First-principles data

Crystal, Space group, System, expt., Method, Remark, Result
AsSbSTe2, -, "sheet, -1% biaxial strain in its plane", -, DFT-PBE, -, average nearest-neighbour interatomic distance 2.854 Å; z_max − z_min of the atomic positions 6.731 Å; min. Sb–1NN distance 2.895 Å; first-shell Sb bond distance (max.) 2.957 Å
Pb2TiHfO6, Pmm2, -, -, DFT-r2SCAN, doubtful, harmonic mean of the directional hole effective masses 0.577 m_e
ordered Mg0.5Zn0.5O, Cm, +4.5% shear strain between [100] and [010], -, DFT-r2SCAN, -, energy difference ΔE with respect to the unstrained lattice 3.379 meV/atom; shearing stress 2.088 GPa
CaMgSn2 intermetallic, P4/mmm, -, -, optB88-vdW, -, V/N 26.0 Å³/atom
IrAgCuIn intermetallic, Pmmm, -2.25% biaxial strain in the (001) plane, -, DFT-r2SCAN, -, lattice constant a 3.747 Å; lattice constant b 3.847 Å; unit-cell edge length c 4.269 Å; mass density 12.91 g/cm3; average nearest-neighbour interatomic distance 2.685 Å; min. Ir–1NN distance 2.685 Å
Li2TiMoO6, R3, +3% biaxial strain in the (11-20) plane, -, PET-OMAD-S+D3(BJ) (machine-learned potential), -, V/N 10.1 Å³/atom
rhombohedral GeTe, -, "-2.4% biaxial strain in the (10-10) plane, other dimensions held", -, DFT-PBE, -, mean biaxial stress (tension positive) -2.196 GPa
silver selenide (Ag2Se), Pn-3m, -, Ag2Se (P212121): band gap = 0.08 eV (293 K), PBE0@PBE, -, theoretical minimum direct band gap 3.335 eV
Ti6GaBSb, P-6, -, -, SevenNet-0 (machine-learned potential), -, heat of formation -0.56 eV/atom
barium palladium phosphide (BaPd2P2), I4/mmm, started as C2/m, -, PW91, doubtful: it includes the strain energy of another functional's geometry, relative energy E_rel (reference: P4/mmm structure) 28.36 meV/atom
tungsten aluminum nitride (WAlN2), P3m1, "+2.4% biaxial strain in the (0001) plane, other dimensions held", -, DFT-PBEsol, -, DOS near EF (about ±0.2 eV) 0.704 states/eV per atom; average Fermi velocity 2.373 10⁵ m/s; energy difference ΔE with respect to the unstrained lattice 19.49 meV/atom; mean biaxial stress (tension positive) 11.72 GPa
ordered W0.5Mo0.5S2, Pm, +0.5% biaxial strain in the (001) plane, -, GFN1-xTB (tight binding), -, harmonic mean of the directional hole effective masses 0.745 m_e; energy difference ΔE with respect to the unstrained lattice 0.577 meV/atom; mean biaxial stress (tension positive) 1.056 GPa
Pb2InSbO6, P4/mmm, -, -, AM05, -, V/N 13.8 Å³/atom
ordered NaTa0.5Nb0.5O3, P4/m, -, -, DFT-PBE, -, lattice constant a 5.542 Å; unit-cell edge length c 3.985 Å; mass density 5.641 g/cm3; average nearest-neighbour interatomic distance 2.104 Å; min. Na–1NN distance 2.548 Å; first-shell Na bond distance (max.) 3.066 Å
ZrOHCl, Pmm2, -0.8% biaxial strain in the (001) plane, -, CHGNet 0.3.0 (machine-learned potential), doubtful: it relaxed to a cell whose proportions differ from the given one's by over 8%, V/N 13.8 Å³/atom
mercury chromium oxide (HgCrO2), Pnma, -, -, PBE+U, -, heat of formation -1.35 eV/atom
Ag5CuSn2 intermetallic, Pm, -, -, PBE+D3(BJ), "doubtful: the k-mesh, or the interpolation on it, may be too coarse", DOS near EF (about ±0.2 eV) 0.256 states/eV per atom
MgZn4CdSe6, C2, -, -, MACE-MPA-0 (machine-learned potential), -, lowest optical phonon frequency at Γ (imaginary shown as negative) 52.56 cm-1
ordered Zn0.5Hg0.5Se0.5Te0.5, Pmm2, +1% biaxial strain in the (100) plane, -, Stillinger-Weber (force field), without LO-TO splitting, ω_max(Γ) 301 cm-1
CuSn4 intermetallic, Ccce, -, -, DFT-r2SCAN, -, DOS near EF (about ±0.2 eV) 0.399 states/eV per atom
Ag3CuNi2Sn2 intermetallic, Pm, -, -, DFT (LDA), doubtful: it includes the strain energy of another functional's geometry, heat of formation 0.00 eV/atom
ordered Y3Sc0.5In0.5N4, C2/m, +2.4% uniaxial strain along [001], -, DFT (LDA), -, lattice constant a 21.80 Å; lattice constant b 3.349 Å; unit-cell edge length c 5.983 Å; mass density 6.154 g/cm3; average nearest-neighbour interatomic distance 2.351 Å; min. N–1NN distance 2.285 Å
yttrium scandium nitride (YSc4N5), Immm, -, -, LAK, -, V/N 12.4 Å³/atom
SiO2, Pna21, "+3.6% uniaxial strain along [010], other dimensions held", -, DFT-PBEsol, -, energy difference ΔE with respect to the unstrained lattice 2.226 meV/atom; applied uniaxial stress (σ > 0 for tension) 1.662 GPa